Calculations on the reaction SiH(NMe2)3 → SiH(NMe2)2* + NMe2* (dissociative adsorption) on bare silicon (100) surface with p(2×2) buckled dimers (in-plane supercell area of 1.18 nm²) with r²SCAN+rVV10 yield a ΔZPE (adsorbed reactants → transition state) of -0.09 eV, a ZPE correction to the TS energy (relative to separated reactants) of -0.05 eV and a change in zero-point energy upon adsorption, before any reaction of 0.05 eV.